Computed values

Task: estimate the MACE-MPA-0 (machine-learned potential) result for a neutral gallium vacancy in VGaMg2P4 in I-4, no. 82 (pure-element reservoirs, 32-atom supercell).
Answer: E_form 2.14 eV

Q: What does RPBE+D3 give for a (110) slab of lithium gallium oxide in P4/mmm, no. 123 (4.2 Å thick film) (remark: doubtful: it includes the strain energy of another functional's geometry)?
A: The E_surf is 0.51 J m⁻².

Task: estimate the HSE06@PBE result for a two-dimensional structure of Pb3SnO4 in I4mm, no. 107 (number of layers: 1) (remark: doubtful).
Answer: ionization potential (IP) 4.96 eV

Q: What does PET-OMat-S (machine-learned potential) give for a neutral nickel-on-cobalt antisite defect (site 1 of 2) in NiCo3Si8 in Cmmm, no. 65 (pure-element reservoirs, 24-atom supercell)?
A: The E_form is 0.15 eV.

Task: estimate the rev-vdW-DF2 result for FePTe3 in C2/m.
Answer: E_f -0.02 eV atom⁻¹

Task: estimate the DFT (PBEsol) result for phosphorus at the carbon position (site 8 of 8) in TiSiC2 in P3m1, no. 156 (on 1 of 24 sublattice sites) (remark: doubtful: it includes the strain energy of another functional's geometry).
Answer: energy of substitution -0.29 eV

Task: estimate the PBEsol+D3(BJ) result for the (110) surface of chalcopyrite BeSnAs2 in I-42d (7.9 Å film).
Answer: electron affinity χ 4.52 eV

Task: estimate the HSE06@PBE result for a (11-20) slab of Al2GaAs3 in P3m1, no. 156 (8.0 Å thick film).
Answer: calculated band gap 1.71 eV